Computed values

We ran r²SCAN with semicore states on an O atom (bonded to 2 Ga and 1 Zn at 1.83 to 1.96 Å) in low-density a-InGaZnO4 model with ρ = 5.24 g·cm⁻³ (pristine structure from quench run 7) (remark: such values missed their lab check; a learned potential made the glass) and found that its nuclear quadrupole coupling constant C_Q of ¹⁷O is 5.03 MHz.
When an O atom (bonded to 3 In and 1 Zn; 3.43 Å from the defect) at an O vacancy (charge +2; the missing O was bonded to 3 In and 2 Zn; nearest metals In at 2.0 Å, In at 2.4 Å, Zn at 2.5 Å, Zn at 2.7 Å and In at 2.7 Å) in amorphous In-Zn oxide (In:Zn = 1:1) is calculated with DFT-r2SCAN (remark: such values missed their lab check; a learned potential made the glass; the sign means little, as η is near 1), the nuclear quadrupole coupling constant C_Q of ¹⁷O is -1.52 MHz and the η_Q is 0.93.
We ran DFT-r2SCAN on an O atom (bonded to 3 In and 1 Zn; 2.77 Å from the defect) (the highest in coupling of 3 such) at interstitial H (charge -1; as H on metal; nearest metals In at 2.0 Å, In at 2.0 Å, Zn at 2.4 Å, Zn at 2.8 Å and In at 3.6 Å) in amorphous In-Ga-Zn-O (In:Ga:Zn = 5:1:3) (remark: such values missed their lab check; a learned potential made the glass; usually not the lowest form at this charge) and found that its nuclear quadrupole coupling constant C_Q of ¹⁷O is 2.58 MHz and its η_Q is 0.35.
When an O atom (bonded to 3 In and 1 Ga; to 2 In and 1 Ga without the defect; 3.46 Å from the defect) at interstitial H (charge +1; as a hydroxyl; nearest metals Zn at 2.5 Å, In at 2.5 Å, Ga at 2.6 Å, Zn at 2.7 Å and Zn at 3.0 Å) in amorphous In-Ga-Zn-O (In:Ga:Zn = 5:1:6) is calculated with HSE06 on r²SCAN geometries (remark: such values missed their lab check; a learned potential made the glass; includes a lasting rearrangement of the glass), the nuclear quadrupole coupling constant C_Q of ¹⁷O is -3.81 MHz.
We ran DFT-r2SCAN on an O atom (bonded to 1 In and 2 Ga at 1.83 to 2.11 Å) in amorphous In-Ga oxide (In:Ga = 1:1) (defect-free, quenched sample 4) (remark: such values missed their lab check; a learned potential made the glass) and found that its nuclear quadrupole coupling constant C_Q of ¹⁷O is 2.87 MHz and its η_Q is 0.58.
When an O atom (bonded to 3 In and 1 Zn; 3.52 Å from the defect) at an O vacancy (charge +2; the missing O was bonded to 1 In and 3 Zn; nearest metals Zn at 2.1 Å, In at 2.2 Å, Zn at 2.3 Å, Zn at 2.4 Å and In at 3.4 Å) in amorphous ternary oxide containing indium and zinc in a mole ratio of 1 to 3 is calculated with HSE06 on r²SCAN geometries (remark: such values missed their lab check; a learned potential made the glass; includes a lasting rearrangement of the glass), the nuclear quadrupole coupling constant C_Q of ¹⁷O is 2.67 MHz.
When an O atom (bonded to 2 Ga and 1 Zn; 3.92 Å from the defect) at interstitial H (charge +1; as a hydroxyl; nearest metals Ga at 2.4 Å, In at 2.7 Å, In at 2.7 Å, Ga at 3.0 Å and Zn at 3.3 Å) in amorphous In-Ga-Zn-O (In:Ga:Zn = 1:3:2) is calculated with HSE06 on r²SCAN geometries (remark: such values missed their lab check; a learned potential made the glass), the nuclear quadrupole coupling constant C_Q of ¹⁷O is 5.95 MHz.
When an O atom (bonded to 1 In, 1 Ga and 1 Zn; 3.16 Å from the defect) at interstitial H (charge -1; as a hydroxyl; nearest metals In at 2.5 Å, In at 2.6 Å, In at 2.8 Å, Zn at 2.8 Å and Ga at 3.0 Å) in amorphous In-Ga-Zn oxide (In:Ga:Zn = 1:1:2) is calculated with HSE06 on r²SCAN geometries (remark: such values missed their lab check; a learned potential made the glass; metals trap two of the electrons, and in HSE06 such forms are almost never as stable as charge +1; includes a lasting rearrangement of the glass), the nuclear quadrupole coupling constant C_Q of ¹⁷O is 5.09 MHz.